Simulation summary

dimerized Ge(100)-(2×1) with each dimer atom's dangling bond saturated by one H, ordered monolayer of the alkene C8H7F9 (Ge-H* + R-CH=CH2 → Ge-CH2CH2R*, R = 1H,1H,2H,2H-perfluorohexyl), 3.13 molecules per nm², 2 per cell by BEEF-vdW on rev-vdW-DF2 geometries (remark: this kind of calculation missed its lab check; such changes were mostly too negative) => change in work function on coating (the step in the vacuum level, with no band bending) 0.06 eV
CO adsorbed on hydroxylated α-Al2O3(0001), with 5.1 terminal OH and 5.1 bridging OH per nm², coverage 0.73 per nm², intact by ωB97M-V//r2SCAN+rVV10 (remark: not checked against measurements) => adsorption energy (negative if bound) -0.24 eV
bixbyite In2O3, complex of Zr on the In site and an In monovacancy (Zr_In–V_In), charge -1, spin 1/2, on the In site with 6 O at a mean 2.18 Å and the In site with 6 O at a mean 2.19 Å, about C1 symmetry, nucleus: In with 6 O at 2.14 to 2.20 Å, 4.51 Å from the atom with the most spin by DD-PBE0 on HSE06 geometries (remark: this charge is never the stable one; the isotropic part lacks core polarization) => isotropic ¹¹⁵In hyperfine coupling a -21.9 MHz, axial ¹¹⁵In hyperfine coupling b (A∥ = a + 2b) 1.16 MHz
stack of α-In2Se3-type In2S3 (fourfold side down), α-In2Se3-type In2S3 (fourfold side down) and α-In2Se3-type In2S3 (fourfold side up) (bottom to top) in AbBcA BcCaB CbAaC stacking, sites lettered from the bottom, anions in capitals by rev-vdW-DF2 (remark: not checked against measurements; rough, as the gap is nearly or fully closed; this method probably binds layers somewhat too strongly) => interlayer binding energy (per interface) 16.70 meV/Å²
β-Ga2O3 [C2/m], interstitial O, net spin 1 μB at charge +1 and 0 μB at charge 0 by DD-r2SCAN (remark: such values missed their lab check) => relaxation energy (charge +1, from the geometry of charge 0) 1.61 eV, Huang Rhys factor (charge +1, from the geometry of charge 0) 48, effective phonon energy (charge +1, along the +1/0 configuration coordinate) 30 meV, relaxation energy (charge 0, from the geometry of charge +1) 1.84 eV, Huang Rhys factor (charge 0, from the geometry of charge +1) 43, effective phonon energy (charge 0, along the +1/0 configuration coordinate) 39 meV
the reaction Ti(CH3CH(CH3)O)4(g) + NH3(g) → TiN(s) + 3 CH3C(CH3)O(g) + CH3CH2CH3(g) + 3/2 H2(g) + H2O(g) by rev-vdW-DF2 (remark: this method missed its lab check, putting depositions too far uphill) => electronic reaction energy 2.72 eV, reaction free energy with each gas at 1 bar (200 °C) -1.17 eV, reaction free energy with each gas at 1 bar (300 °C) -1.86 eV, reaction free energy with each gas at 1 bar (400 °C) -2.53 eV
ZrN [Fm-3m], Ir migration by the vacancy mechanism, on N's site, paired with a vacancy of N by PBEsol on r2SCAN geometries (remark: not checked against measurements) => solute-vacancy binding energy (positive if they attract) 0.03 eV
a-InGaZnO4 (low density, 5.24 g/cc), Ga atom (bonded to 4 O; to 5 O without the defect; 2.27 Å from the defect) at an O vacancy with one H 3.1 Å away (charge -1; as H on metal; the missing O was bonded to 1 In, 2 Ga and 1 Zn; the metals nearest to the vacant site are Zn at 1.6 Å, In at 2.0 Å, Ga at 2.3 Å, In at 3.2 Å and Ga at 3.4 Å) by r2SCAN (remark: such values missed their lab check; a learned potential made the glass; it may ionize in a larger cell; metals trap two of the electrons, and in HSE06 such forms are almost never as stable as charge +1; the sign means little, as η is near 1) => quadrupole coupling C_Q of ⁷¹Ga 11.9 MHz, field-gradient asymmetry η 1
HfSi2 [Cmcm], free-standing (010) slab, 2.43 nm thick,, 16 atomic layers, both faces Si-terminated and cut 2.10 Å above the next Hf layer, 300 K, current along [100] by PBEsol + non-self-consistent spin-orbit coupling on rescaled r2SCAN geometries (remark: not checked against measurements) => ballistic conductance per width 12.2 G₀/nm, ballistic conductance per cross-sectional area 0.390 ×10¹⁵ S/m², ratio to the bulk's ballistic conductance per area 1.06, ratio to the bulk's conductivity (at the same constant relaxation time) 0.909
amorphous In-Ga-Zn oxide (In:Ga:Zn = 10:1:1), O atom (bonded to 3 In and 1 Zn; 3.17 Å from the defect) at an O vacancy (charge +2; the missing O was bonded to 2 In and 2 Zn; nearest metals Zn at 2.2 Å, In at 2.3 Å, In at 2.5 Å, Zn at 2.5 Å and In at 3.4 Å) by HSE06 on r2SCAN geometries (remark: such values missed their lab check; a learned potential made the glass) => quadrupole coupling C_Q of ¹⁷O -1.77 MHz
amorphous In-Ga-Zn oxide (In:Ga:Zn = 1:4:1), Zn atom (bonded to 4 O; 3.91 Å from the defect) at an O vacancy holding two H (charge +2; as one H on metal and a hydroxyl; the missing O was bonded to 1 In, 1 Ga and 2 Zn; nearest metals Zn at 1.9 Å, Zn at 2.0 Å, Ga at 2.2 Å, In at 2.4 Å and Ga at 3.5 Å) by r2SCAN (remark: such values missed their lab check; a learned potential made the glass; the structure isn't a minimum in HSE06) => quadrupole coupling C_Q of ⁶⁷Zn -26.4 MHz, field-gradient asymmetry η 0.42
CH3CH2I* → C2H5* + I* on Rh(111) at a MeCp precoverage of 1.9 nm⁻², 1.57 nm² cell by optB88-vdW//rev-vdW-DF2 (remark: not checked against measurements) => reaction energy (each species adsorbed separately) -1.33 eV
reaction Ru(C6H6)(chd)* → Ru(C6H6)* + chd* on Al-terminated RuAl(100) precovered with 16.1 H per nm², 1.61 nm² cell, chd: 1,3-cyclohexadiene by harmonic transition-state theory on rev-vdW-DF2 (remark: this method missed its lab check on clean surfaces' barriers; only an estimate, as no saddle converged; may be too fast, as any rise to the separated fragments isn't counted) => log10 of the forward rate constant in s⁻¹ (200 °C) -18.9, log10 of the forward rate constant in s⁻¹ (300 °C) -13.4, log10 of the forward rate constant in s⁻¹ (400 °C) -9.5, log10 of the reaction probability per collision from the gas (300 °C, if the layer doesn't block it) -17.0
Si(100)-(2×1), with one H on each dimer atom, etch step H2O2(g) → H2O (near the surface, with no covalent bond to it) + O (on the site's neighbour Si and a further Si), with the surface's Si-Si and As-Si parted (the first reaction of H2O2 near the Si-Si back bond of (*Si)2(*SiH)SiH; doped with As; As in place of a subsurface Si, two bonds from the site), 1.18 nm² cell by HSE06-D3(BJ)//r2SCAN+rVV10 (remark: not checked against measurements; a state is metallic, and so sensitive to the k-mesh; its electronic state is in doubt) => adsorption energy before reaction (negative if bound) -0.30 eV
Ta(110) + 0.8 F nm⁻² (terrace), etch step *TaF2 + *F → TaF3(g) (the Ta is an adatom, and takes F from the terrace), 1.23 nm² cell by RPBE//r2SCAN+rVV10 (remark: not checked against measurements) => reaction energy (to the adsorbed products, before desorption) 0.64 eV, reaction energy (to the adsorbed product in its lowest form found) 0.29 eV
rock-salt MgO, complex of Na on the Mg site and Ti on the Mg site (Na_Mg–Ti_Mg), in its lowest form at each charge by HSE06 (remark: the supercell may bias an open shell's anisotropy; not checked against measurements) => transition level above the valence band top at a hydrostatic volume change of -1.5% (+1/0) 3.511 eV, transition level above the valence band top at a hydrostatic volume change of +1.5% (+1/0) 3.494 eV, transition level above the valence band top at -2% biaxial strain in the (001) plane in the most favourable orientation (+1/0) 3.468 eV, transition level above the valence band top at +2% biaxial strain in the (001) plane in the most favourable orientation (+1/0) 3.444 eV, transition level above the valence band top at -1% strain under uniaxial stress along [110] in the most favourable orientation (+1/0) 3.480 eV, transition level above the valence band top at +1% strain under uniaxial stress along [110] in the most favourable orientation (+1/0) 3.452 eV